First-principles data

With HISS+SOC, we obtain for the (010) surface of CsGaCl3 [P-1] (13.3 Å film) a calculated band gap of 5.6 eV.
Calculations on the (11-20) surface of AgAlSe2 [R-3m] (3.7 Å film) with HSE06 yield a calculated band gap of 3.2 eV. When bulk AgAlSe2 (chalcopyrite, I-42d) is measured, the band gap is 2.55 eV.
Calculations on a neutral silicon monovacancy (5-fold site) in GaIr$_{4}$La$_{2}$Si$_{3}$ [P-4m2, no. 115] (supercell of 30 atoms) with GGA-PBEsol yield a N(E) within ~0.4 eV of E$_{F}$ of 0.500 states/eV per atom.
With PET-MAD-S 1.6 (machine-learned potential), we obtain for WUC$_{2}$ [Pnma, no. 62] a volume per atom of 12 Å³/atom.
Calculations on a neutral iridium monovacancy in IrRu$_{2}$Si$_{3}$ [P4/mmm, no. 123] (supercell of 24 atoms) with BEEF-vdW yield a N(E) within ~0.4 eV of E$_{F}$ of 0.290 states/eV per atom.
With r²SCAN, we obtain for Na$_{4}$K$_{2}$Cs$_{2}$TeSe$_{3}$ [Pm, no. 6] a mixing enthalpy with respect to P21/m CsKNa$_{2}$Te$_{2}$ and P21/m CsKNa$_{2}$Se$_{2}$ of 11.83 meV per atom.
Calculations on a substitutional aluminum impurity at the germanium site (8-fold site) in Pd$_{25}$Ge$_{9}$ [P-3, no. 147] (sublattice concentration 1/9) with r²SCAN yield a unit-cell parameter a of 7.394 Å, a length of lattice vector c of 10.65 Å, an average distance from the dopant site to its 8 nearest neighbors of 2.544 Å and a volume change per atom of -0.290 %.
With r²SCAN, we obtain for a neutral Pt vacancy (next to 6 Co, 2 Ni and 4 Pt) in Co5Pt6Ni [Immm] (36-atom cell) a N(E) within ~0.4 eV of E$_{F}$ of 0.835 states/eV per atom, a near-E$_{F}$ spin polarization of -60.31 %, a total spin magnetic moment of the cell of 40.92 μ_B and a largest single-site spin moment (m$_{max}$) of 2.259 μ_B.
With GGA-PBEsol, we obtain for Cr$_{4}$CoCuS$_{8}$ [F-43m, no. 216] (remark: doubtful) a N(E) within ~0.4 eV of E$_{F}$ of 0.402 states/eV per atom, a near-E$_{F}$ spin polarization of 66.71 % and a largest single-site spin moment (m$_{max}$) of 2.454 μ_B.
Calculations on a neutral selenium monovacancy (site 1 of 2) in Sc$_{5}$AsSe$_{4}$ [Immm, no. 71] (pure-element reservoirs, 30-atom supercell) with HSE06 (remark: doubtful: it includes the strain energy of another functional's geometry) yield a defect formation energy of 3.9 eV.
Calculations on Zn$_{3}$Sc$_{2}$Ge [Fmmm, no. 69] with vdW-DF-C09 yield a formation enthalpy of -0.6 eV per atom.
Calculations on Zn2SnGeS6 [R3] with PET-MAD-S 1.6+D3(BJ) (machine-learned potential) yield a modulus of rigidity (Hill average) of 16.41 GPa, an aggregate Young's modulus Y (VRH) of 44.21 GPa, a highest zone-center phonon frequency of the computed cell of 377.5 cm^-1, a mixing enthalpy with respect to R-3 ZnGeS$_{3}$ and R-3 ZnSnS$_{3}$ of 7.161 meV per atom and a polycrystalline Poisson's ratio ν (Hill average) of 0.347.